DFT results

## hafnium zirconate in Pc, No. 7, Al replacing Zr adjacent to an O-site vacancy, polar orthorhombic phase, Hf and Zr in alternate (001) planes, charge 0, spin 1/2, on the O site with 2 Hf and 2 Zr at a mean 2.19 Å, about C1 symmetry, nucleus: Zr with 6 O at 2.04 to 2.24 Å, with the most spin
HSE06 results
remark: hardly checked against measurements for such a metal; much of the isotropic part may be the PAW potential's error; the isotropic part is numerically unsure by about 3 MHz; the orbital term is left out, and may be large; the isotropic part lacks core polarization
smallest-magnitude principal value of the ⁹¹Zr hyperfine tensor: -65.2 MHz
intermediate-magnitude principal value of the ⁹¹Zr hyperfine tensor: -77.5 MHz
largest-magnitude principal value of the ⁹¹Zr hyperfine tensor: -112 MHz

## baddeleyite (zirconium oxide), Nb replacing Zr adjacent to an O-site vacancy, charge 0, spin 1/2, on the O site with 4 Zr at a mean 2.21 Å, about C1 symmetry, nucleus: Zr with 6 O at 2.07 to 2.22 Å, 3.39 Å from the atom with the most spin
HSE06 results
remark: hardly checked against measurements for such a metal; the isotropic part is numerically unsure by about 3 MHz; the isotropic part lacks core polarization
smallest-magnitude principal value of the ⁹¹Zr hyperfine tensor: 10.6 MHz
intermediate-magnitude principal value of the ⁹¹Zr hyperfine tensor: 13.1 MHz
largest-magnitude principal value of the ⁹¹Zr hyperfine tensor: 17.0 MHz